With r2SCAN molecular dynamics, we obtain for one impact of a neutral 4 eV Xe atom on clean (111)-oriented platinum surface (incident at 45° from the normal, on a line that passes 1.37 Å from Pt at the top and 0.74 Å from Pt at the top, slab at 0 K) (remark: not checked against measurements; one trajectory, not a mean) a kinetic energy of the reflected Xe of 2.49 eV, a share of its energy that the reflected Xe keeps of 62.2 %, an exit angle of the reflected Xe (from the normal) of 58 degrees and a scattering angle of the reflected Xe (from its incident direction) of 78 degrees.